r²SCAN predicts that Y₄SnC₂Bi (P-6m2, hexagonal) has an yttrium 4d density of states at the Fermi energy per eV per yttrium atom of 0.54, a tin 5s density of states at the Fermi energy per eV per tin atom of 0.023, a tin 5p density of states at the Fermi energy per eV per tin atom of 0.38, a carbon 2p density of states at the Fermi energy per eV per carbon atom of 0.019, a bismuth 6s density of states at the Fermi energy per eV per bismuth atom of 0.011 and a bismuth 6p density of states at the Fermi energy per eV per bismuth atom of 0.34.